DFT results

| Compound | Symmetry | Method | Result |
|---|---|---|---|
| Nb<sub>2</sub>AsS<sub>10</sub> | P2<sub>1</sub>2<sub>1</sub>2 | DD-r2SCANH with spin-orbit coupling | DD-r²SCANH E<sub>g</sub>(min. direct) − E<sub>g</sub>(fundamental) 0.07 eV |
| In | I4/mmm | DFT-r2SCAN | r2SCAN pairing gap variation over the Fermi surface, with spin-orbit correction if any 36 %; clean-limit λ<sub>L</sub> (r2SCAN, SOC-corrected where applicable) 27 nm; ξ<sub>0</sub> (clean limit, r2SCAN + any SOC correction) 230 nm; electron–phonon coupling constant times mean square phonon energy 52.3 meV²; α²F-weighted log-average phonon energy from r2SCAN, including any correction for SOC 5.0 meV |